DFT results

formula & system & theory & remark & mean length of the stretching bonds [Å] \\
\hline
OH-terminated α-cristobalite SiO2(101) with 4.9 single Si-OH groups per nm² & band of the Zr-O stretch of O bonded to Hf and Zr (mixed with the Hf-O stretch of O bonded to Hf and Zr; one mode per cell) at the reacting site after the step Hf-O-H* + ZrCl4 → Hf-O-ZrCl3* + HCl (earlier: HfCl4 binds at O-H and loses Cl as HCl, then H2O replaces the grafted group's Cl with OH, releasing HCl (three times)), cell covering 1.6 square nanometres & rev-vdW-DF2 & the product may have lower forms & 1.957 \\